Simulation summary

formula  space group  case  theory  remark  result
Os  P6$_3$/mmc, hexagonal  free-standing 1.16 nm diameter [10-10] nanowire, 36 atoms per unit cell, T = 300 K, transport along the wire axis  PBEsol + non-self-consistent spin-orbit coupling on rescaled r2SCAN geometries  not checked against measurements; functionals differ widely on its moments  ballistic conductance (Fermi level shifted by -0.2 eV) 5.38 G₀; ballistic conductance (Fermi level shifted by -0.1 eV) 5.90 G₀; ballistic conductance (Fermi level shifted by +0.1 eV) 5.67 G₀; ballistic conductance (Fermi level shifted by +0.2 eV) 6.72 G₀
CF$_2$C(O)CHC(CF$_3$)(O)O on Cu(111)  -  -  r2SCAN+rVV10//rev-vdW-DF2  the same calculation in rev-vdW-DF2 missed its lab check  formation energy (against H2O(g), CH4(g), HF(g) and H2(g)) 10.87 eV
interstitial H in amorphous In-Ga-Zn-O with an In:Ga:Zn atomic ratio of 1:3:6  -  -  DD-PBE0  a learned potential made the glass; not checked against measurements  standard deviation over sites of the lowest single-hop barrier (charge +1, the proton moves to another O) 0.22 eV
Mo  Im-3m, cubic  interstitial F at the 1/2⟨111⟩ screw dislocation, 1/2⟨111⟩ dislocation, line along ⟨111⟩, one defect every 8.1 Å along the dislocation  RPBE on PBEsol geometries  the same calculation in r2SCAN missed its lab check in other metals  binding energy to the dislocation (positive if they attract) 1.42 eV
amorphous Ga-Zn-O with Ga:Zn = 1:1  -  O atom (neighbours Ga at 1.90 Å (which has 4 O), Zn at 1.96 Å (3 O), Zn at 1.99 Å (3 O), Zn at 2.00 Å (4 O); 2.55 Å from the defect) at an O vacancy (charge +1; the missing O was bonded to 1 Ga and 3 Zn; nearest metals Zn at 1.9 Å, Zn at 1.9 Å, Ga at 2.0 Å, Zn at 2.1 Å and Zn at 3.7 Å)  LAK on r2SCAN geometries  not checked against measurements; a learned potential made the glass; this form is never the stable one in HSE06  isotropic ¹⁷O hyperfine coupling -63.4 MHz; principal ¹⁷O hyperfine value (smallest in size) -53.1 MHz; principal ¹⁷O hyperfine value (middle in size) -53.5 MHz; principal ¹⁷O hyperfine value (largest in size) -83.7 MHz
Yb-doped m-Hf$_{0.5}$Zr$_{0.5}$O$_2$ (P21/c), 6.25 cat% Yb, with 1.56% compensating O vacancies  -  stress-free, Hf$_{15}$Zr$_{15}$Yb$_2$O$_{63}$ SQS supercell, one configuration  HSE06 on r2SCAN+rVV10 geometries  not checked against measurements; 4f levels left out  highest filled level relative to the polar Pca21 phase's (aligned at the anions) 0.03 eV; lowest empty level relative to the polar Pca21 phase's (aligned at the anions) 0.06 eV
HI(ads) on nitrogen-terminated ε-TaN(10-11)  -  -  rev-vdW-DF2  some starts fell apart, so it may be short-lived  shortest bond from adsorbate I to surface Ta 2.81 Å; I-H bond length within the adsorbate 1.76 Å
3C-SiC  F-43m, cubic  Ni interstitial, neutral charge state  PBEsol  -  distance from Ni to C (the 4 nearest C) 1.98 Å; stretching force constant between Ni and C (the 4 nearest C) 9.3 eV/Å²; distance from Ni to Si (the 6 nearest Si) 2.26 Å; stretching force constant between Ni and Si (the 6 nearest Si) 4.8 eV/Å²
aqueous-phase Ge–Si bond scission in the SiGe cluster model Ge(SiH$_3$)(OH)$_2$-SiH$_3$ by HF in the presence of HCl  -  extra explicit H2O: 3, etchant: 1 mol/L, preassociated, mechanism: associative  ωB97M-V/C-PCM//B3LYP-D4  this method missed its lab check; ωB97M-V's barriers for Ge and SiGe are far above those from measured etch rates  Gibbs energy barrier at 25 °C (largest rise from the reactants or any minimum reached first) 157.8 kJ/mol; log10 of the Eyring rate per bond in s⁻¹ (25 °C, 1 mol/L of preassociated etchant) -14.9
(111)-oriented C1 Zr1 surface  Fm-3m, cubic  16.3 Å slab, with a stepped cut in a cell of 6.66 × 6.66 Å at 60°, for the Zr atom 1.45 Å below the outermost atom  r²SCAN  may depend on the slab's thickness; r2SCAN probably overstates the clean faces' magnetism  Bader charge 1.67 e; shortest Zr-C distance 2.22 Å; atomic magnetic moment 0.10 μB
OH-terminated amorphous TiO$_2$ (4.1 OH nm⁻²)  -  reaction O-H* + MoO2Cl2 → O-MoOCl2(OH)*, 1.46 nm² surface unit cell, gas-phase pressure of 10 Pa  transition-state theory on HSE06-D3(BJ)//r2SCAN+rVV10  r2SCAN+rVV10 missed its lab check on sticking probabilities; a lower path may exist; one patch of a glass that a learned potential made; the product can fall back, so it assumes a further step that takes 1 s; with estimated vibrations  log10 of the net rate per site in s⁻¹, ignoring competing reactions (150 °C) -1.6; log10 of the net rate per site in s⁻¹, ignoring competing reactions (250 °C) -1.6; log10 of the net rate per site in s⁻¹, ignoring competing reactions (350 °C) -3.5; log10 of the net rate per site in s⁻¹, ignoring competing reactions (450 °C) -5.0
wz-GaN with a cation-site Yb concentration of 4.17%  -  stress-free, Ga$_{46}$Yb$_2$N$_{48}$ SQS supercell, one configuration  PBEsol  not checked against measurements  static permittivity perpendicular to c (at fixed strain) 10.29; static permittivity along c (at fixed strain) 11.45
amorphous InGaZnO$_4$ generated with a cooling rate of 3 K/ps  -  Zn atom (with a share of the trapped electrons; neighbours O at 1.98, 2.01 and 2.08 Å; nearest metal Ga at 2.50 Å; 1.42 Å from the defect) at an O vacancy holding one H (charge -1; as H on metal; the missing O was bonded to 2 Ga and 1 Zn; nearest metals Zn at 1.4 Å, Ga at 1.4 Å, Ga at 2.0 Å, Zn at 3.4 Å and Zn at 3.7 Å)  HSE06 on r2SCAN geometries  such values missed their lab check; a learned potential made the glass; it may ionize in a larger cell; metals trap two of the electrons, and in HSE06 such forms are almost never as stable as charge +1  quadrupole coupling C_Q of ⁶⁷Zn -14.5 MHz; field-gradient asymmetry η 0.22
the gas-phase protolysis SiH2Cl2 + N2H4 → SiHCl2NHNH2 + H2  -  -  transition-state theory with Eckart tunneling on CCSD(T)//ωB97X-D3(BJ)  the same calculation in ωB97M-V missed its lab check on rates  log10 of the rate constant in cm³ molecule⁻¹ s⁻¹ (100 °C, high-pressure limit) -32.9; log10 of the rate constant in cm³ molecule⁻¹ s⁻¹ (200 °C, high-pressure limit) -29.1; log10 of the rate constant in cm³ molecule⁻¹ s⁻¹ (300 °C, high-pressure limit) -26.5; log10 of the rate constant in cm³ molecule⁻¹ s⁻¹ (400 °C, high-pressure limit) -24.6
OH-terminated amorphous SiO$_2$ (4.1 OH nm⁻²)  -  reaction Ru(dmbd)(CO)3 → Ru(dmbd)(CO)2* + CO (Ru(dmbd)(CO)3 = tricarbonyl(2,3-dimethylbutadiene)ruthenium) at a full inhibitor layer of trimethoxy(propyl)silane (bound by Si(nPr)(OMe)3 + H* → SiC5H13O2* + CH4O; 2.8 per nm²), 1.45 nm² surface unit cell, gas-phase pressure of 10 Pa  transition-state theory on optB88-vdW//r2SCAN+rVV10  not checked against measurements; from a constrained structure, not a true saddle; one patch of a glass that a learned potential made; the slab has a lower form; with estimated vibrations  log10 of the rate constant of the reaction from the adsorbed state in s⁻¹ (250 °C) -36.6
gas-phase reaction ZnHPh → Zn + C6H6  -  -  ωB97M-V//PBE0-D3(BJ)  not checked against measurements; spin-contaminated  activation enthalpy at 298 K (one step) 349.4 kJ/mol; Gibbs energy of activation at 298 K and 1 bar (one step) 341 kJ/mol; Gibbs energy of activation at 500 K and 1 bar (one step) 336 kJ/mol; Gibbs energy of activation at 700 K and 1 bar (one step) 333 kJ/mol
the gas-phase dissociative ionization e⁻ + HfCpF3 → HfCpF2⁺ + F + 2 e⁻  -  -  PBE0-D3(BJ)//ωB97X-D3(BJ)  not checked against measurements  thermochemical threshold energy at 0 K 13.31 eV
amorphous In-Ga oxide (In:Ga = 1:5)  -  Ga atom (bonded to 5 O; 3.74 Å from the defect) at interstitial H (charge -1; as a hydroxyl; nearest metals Ga at 2.6 Å, Ga at 2.6 Å, Ga at 2.7 Å, Ga at 2.8 Å and Ga at 2.8 Å)  HSE06 on r2SCAN geometries  such values missed their lab check; a learned potential made the glass; metals trap two of the electrons, and in HSE06 such forms are almost never as stable as charge +1; includes a lasting rearrangement of the glass  quadrupole coupling C_Q of ⁷¹Ga -26.3 MHz
gas-phase reaction SiH(NMe2)3 + H2O → Si(NMe2)3(OH) + H2  -  -  ωB97M-V//PBE0-D3(BJ)  -  reaction enthalpy at 298 K -104.6 kJ/mol; Gibbs energy of reaction at 298 K and 1 bar -97 kJ/mol; Gibbs energy of reaction at 500 K and 1 bar -92 kJ/mol; Gibbs energy of reaction at 700 K and 1 bar -88 kJ/mol
gaseous Mo(iPrCp)  -  name: (isopropylcyclopentadienyl)molybdenum  r2SCAN-D4//ωB97X-D3(BJ)  not checked against measurements  adiabatic ionization energy (the cation is rearranged) 5.62 eV; vertical electron affinity 0.89 eV; adiabatic electron affinity 1.07 eV; anion vertical detachment energy 1.21 eV
Ru(0001)-(2×2)-O (0.25 ML, hcp sites)  -  reaction MoO2Cl2 → MoOCl2* + O*, 1.01 nm² of surface per supercell  RPBE//r2SCAN+rVV10  r2SCAN+rVV10 missed its lab check on barriers; a higher saddle may lie on the way  activation barrier (from the adsorbed state) 0.52 eV; transition-state energy (relative to the separated reactants) 0.43 eV
rhombohedral InSe  -  Br atom occupying a Se lattice site, Wyckoff 3a site with 3 In neighbours, mean distance 2.65 Å, under the most favourable growth conditions, Δμ_Br = -1.27 eV and Δμ_Se = -1.1 eV relative to the elemental phases  r2SCAN+rVV10 with HSE06 band edges  not checked against measurements  formation energy with Fermi level at valence band top (charge +1) -0.01 eV; formation energy with Fermi level at valence band top (charge -1) 2.48 eV; formation energy with Fermi level in mid gap 0.56 eV
Sc-Nb co-doped m-Hf$_{0.5}$Zr$_{0.5}$O$_2$ (P21/c), 12.5 cat% Sc and 12.5 cat% Nb  -  stress-free, Hf$_{12}$Zr$_{12}$Sc$_4$Nb$_4$O$_{64}$ SQS supercell, one configuration  HSE06  -  mean static permittivity (at fixed strain) 19.6; lowest principal static permittivity (at fixed strain) 16.1; middle principal static permittivity (at fixed strain) 20.3; highest principal static permittivity (at fixed strain) 22.3
GaN (P63mc) with Zn on 6.25% of the Ga sites (2.7×10²¹ cm⁻³)  -  periodic array of neutral dopants, at the undoped r2SCAN lattice, no spin-orbit coupling  TASK on r2SCAN geometries  not checked against measurements  shift of the valence band edge on doping (aligned at the host's cores) 0.277 eV; spectral weight kept by the valence band edge 66 %; share of the valence band edge on Zn 10 %; spin splitting of the valence band edge (minority minus majority) 0.200 eV; shift of the conduction band edge on doping (aligned at the host's cores) 0.121 eV; spectral weight kept by the conduction band edge 99 %
OH-terminated amorphous HfO$_2$ (6.7 OH nm⁻²)  -  reaction O-H* + Hf(MeCp)2Me2 → O-Hf(MeCp)Me2* + MeCpH (Hf(MeCp)2Me2 = dimethylbis(methylcyclopentadienyl)hafnium) at a full inhibitor layer of aniline (bound by aniline + OH* → C6H6N* + H2O; 4.2 per nm²), 1.19 nm² of surface per supercell  r2SCAN+rVV10  not checked against measurements; crowded by its periodic images; from a constrained structure, not a true saddle; one patch of a glass that a learned potential made  activation barrier (from the adsorbed state) 6.59 eV
isolated neutral As–Nb atom pair  -  minimum-energy electronic state among those found  scalar-relativistic r2SCAN  -  energy of the next electron configuration found above the lowest (0.3 Å apart) 0.71 eV; energy of the next electron configuration found above the lowest (0.35 Å apart) 0.57 eV; energy of the next electron configuration found above the lowest (0.4 Å apart) 0.90 eV; energy of the next electron configuration found above the lowest (0.45 Å apart) 0.12 eV; energy of the next electron configuration found above the lowest (1 Å apart) 0.57 eV; energy of the next electron configuration found above the lowest (1.1 Å apart) 0.28 eV
ferroelectric LiTaO$_3$  R3c, rhombohedral  Ru atom occupying a Ta lattice site  G0W0@r2SCAN + r2SCAN relaxation energies  less sure for a partly filled d or f shell; a charge may not be stable; the host's gap is unsure; not converged with the cell's size; not checked against measurements  transition level above valence band (+3/+2) 1.17 eV
PtTl2  I4/mcm  r2SCAN structure  LAK + Boltzmann transport with a constant relaxation time  the same calculation in r2SCAN missed its lab check on Hall coefficients for a constant mean free path; a component's sign depends on the scattering that is assumed  ordinary weak-field Hall coefficient at 295 K (negative if electron-like) (field along a) 0.687 ×10⁻¹⁰ m³/C; ordinary weak-field Hall coefficient at 295 K (negative if electron-like) (field along c) -3.09 ×10⁻¹⁰ m³/C; ordinary weak-field Hall coefficient at 295 K (negative if electron-like) (averaged over directions) -0.573 ×10⁻¹⁰ m³/C
adsorbed layer of C atoms on Co(0001)  -  slab area 0.85 × 10⁻¹⁴ cm² per cell  rev-vdW-DF2  lies above a mixture of thinner and denser layers in rev-vdW-DF2  work function (4.7 per nm²) 5.73 eV; mean Bader charge per adsorbate (4.7 per nm²) -0.61 e
reaction of Si(NHSiH$_3$)$_3$-NH$_2$ (SiN cluster model) with liquid water to break the Si-N bond  -  microsolvated by 3 additional waters, in pure water, associative channel  DLPNO-CCSD(T)/CBS//B3LYP-D4 plus ωB97M-V/SMD solvation  this method missed its lab check; in ωB97M-V/SMD it lies below a neighboring minimum, so is no barrier from that side  Gibbs energy of the second transition state relative to the separated reactants (Si-N breaks, 25 °C) 6.7 kJ/mol
OH-terminated amorphous Ta$_2$O$_5$ (4.7 OH nm⁻²)  -  reaction [C6H6N]* + MoCl5 → Cl* + [C6H6N]MoCl4* at a full inhibitor layer of aniline (bound by aniline + OH* → C6H6N* + H2O; 3.9 per nm²), 1.27 nm² surface unit cell, gas-phase pressure of 10 Pa  transition-state theory on r2SCAN+rVV10  not checked against measurements; from a constrained structure, not a true saddle; in the adsorbed product the ligand only bridges to the surface; its electronic state is in doubt; one patch of a glass that a learned potential made; the adsorbed precursor is ionized, so this holds only at about one per cell; the product can fall back, so it assumes a further step that takes 1 s; the slab has a lower form; the top may be a constrained point on the way into the layer; with estimated vibrations  log10 of the net rate per site in s⁻¹, ignoring competing reactions (250 °C) -7.3; log10 of the net rate per site in s⁻¹, ignoring competing reactions (400 °C) -8.6; log10 of the net rate per site in s⁻¹, ignoring competing reactions (550 °C) -9.4
gaseous Ti(OiPr)  -  name: isopropoxotitanium  ωB97M-V//ωB97X-D3(BJ)  a ground state's spin is unsure  Ti 3d share of the orbital emptied by vertical ionization 60 %; Ti 4s share of the orbital emptied by vertical ionization 29 %; share of the orbital emptied by vertical ionization that lies outside the free atoms' occupied shells 8 %; root-mean-square radius of the orbital emptied by vertical ionization 1.5 Å